The (11-20) surface of Rb4PtPdC4 (space group P-3m1) (5.3 Å film) was studied in PBE0@PBE, where its ionization potential equals 2.55 eV.
The (001) surface of Co3Se4 (space group C2/m) (16.1 Å film) was studied in DFT-PBE, where its magnetic moment equals 0.15 μB/atom.
A substitutional Ag impurity at the Pt site (next to 8 Fe, 2 Ni and 2 Pt) in Fe-Co-Pt-Ni compound Fe4CoPt2Ni (space group Cm) (25% Ag doping) was studied in DFT-PBEsol, where its density of states within about 0.4 eV of the Fermi level equals 0.887 states/eV per atom, its spin polarisation near the Fermi level equals -38.14 %, its net spin moment of the cell equals 26.69 μB and its largest spin moment on one atom equals 2.783 μB.
Within PW91, a neutral In monovacancy in cadmium scandium indium oxide (CdScInO4) (space group R3m) (28-atom supercell) is found to have a net spin moment of the cell of 3 μB and a largest spin moment on one atom of 0.516 μB.